- Au6 Mg2 Pd1(010) in C2/m, monoclinic, 7.9 Å film: HSE06 hybrid DFT (remark: doubtful) N(E) within ~0.2 eV of E$_{F}$ 0.269 states/eV per atom
- Ag2 Au1 In1 in P-3m1, trigonal: PET-OMat-S (machine-learned potential) lowest optical phonon frequency at Γ (imaginary shown as negative) 51.04 cm⁻¹
- La2 Ni1 S1 in Cmcm, orthorhombic: PBEsol+DMFT max. long-lived d moment (PM state) 0.055 Bohr magnetons, maximum instantaneous local moment of a d shell 1.012 Bohr magnetons, quasiparticle mass enhancement 1.094
- O5 Sr1 V2 in P2$_{1}$/m, monoclinic, neutral vacancy on the oxygen sublattice (v$_{O}$) (next to 3 V), 32-atom cell: DFT (PBEsol) (remark: doubtful: it relaxed to a cell whose proportions differ from the given one's by over 8%) net spin magnetisation per cell 0.001 Bohr magnetons, highest spin moment of any atom 0.953 Bohr magnetons
- Mg3Au2Zn4 in C2/m, (010) surface, 8.5 Å film: N12 WF 3.80 eV
- Br1 O1 Yb1 in P4/nmm, tetragonal, atomically thin sheet, 2 layers: r2SCAN+D3(BJ) (remark: 4f levels left out) electron affinity χ 2.45 eV
- Sb5 Sc4 Ti1, (001)-oriented slab, about 14 Å thick ({100} on the underlying cubic axes), with Zr for the outermost Sc: DFT (PBEsol) theoretical electronic band gap 0.00 eV
- Cr5B6 in Cmmm, Ni substituting for Cr (site 2 of 3), 1 in 20: DFT-LDA (remark: doubtful: it includes the strain energy of another functional's geometry) energy of substitution 0.89 eV